DFT results

Ag₄AlMg₃ in R3̄m, rhombohedral, neutral V_Ag (next to 6 Ag, 1 Al and 7 Mg), 32-atom supercell, elemental reference states by optPBE-vdW (remark: doubtful: it includes the strain energy of another functional's geometry) => defect formation energy 0.60 eV
PbO in I4/m, neutral O vacancy, 24-atom cell, Pb-rich by PET-OMAD-S (machine-learned potential) (remark: doubtful: it includes the strain energy of another functional's geometry) => defect formation energy 1.12 eV